Bi2CuTi4 [I4/mcm, #140]; r²SCAN; volume 19.5 Å³ per atom
AgCs2F6Lu [Fm-3m, #225]; r²SCAN; heat of formation -3.22 eV/atom
Mg2O6SbSc [R3, #146], neutral Sb monovacancy (V_Sb), vs. pure elements, 40 atoms/cell; HSE (remark: doubtful: it includes the strain energy of another functional's geometry); E_f 13.24 eV
GaKSb4 [Pnma, #62]; SOGGA; computed energy gap between occupied and unoccupied states 0.178 eV
Al5As4N [Cm, #8], neutral Al monovacancy (V_Al) (site 5 of 5), calculated in a cell of 50 atoms; LDA; computed widest band gap in the vicinity of the Fermi level 0.764 eV; computed energy gap between occupied and unoccupied states 0.000 eV
Cd8STe7 [Amm2], neutral Cd vacancy (site 1 of 4), 32-atom cell, from the pure elements; GGA-PBEsol (remark: doubtful); E_f 2.41 eV
Cu3In4Ni5 [P2/m, #10]; r2SCAN-L; density of electronic states g(E) within roughly 0.4 eV on either side of the Fermi level 0.518 states/eV per atom
Al4AsP2Sb [P3m1, #156]; BEEF-vdW (remark: doubtful: it includes the strain energy of another functional's geometry); heat of formation -0.41 eV/atom
TaMoIr2 [P4/mmm], neutral Ta vacancy, 32-atom cell; vdW-DF2; density of electronic states g(E) within roughly 0.4 eV on either side of the Fermi level 0.975 states/eV per atom
H4CdCN2OCl2 [P-1], P substituting for O, 1 in 4; HSE06+D3(BJ); computed energy gap between occupied and unoccupied states 2.206 eV; M_tot per cell 1 μ_B; highest spin moment of any atom 0.372 μ_B
Al6CuRu3 [Amm2, #38], neutral Al-on-Ru antisite defect (Al_Ru) (next to 9 Al, 4 Cu and 1 Ru), calculated in a cell of 30 atoms; r²SCAN; density of electronic states g(E) within roughly 0.4 eV on either side of the Fermi level 0.249 states/eV per atom
wolframite-type MgWO4 [P2/c], (001) surface, 4.9 Å film; LAK; electron affinity χ 3.10 eV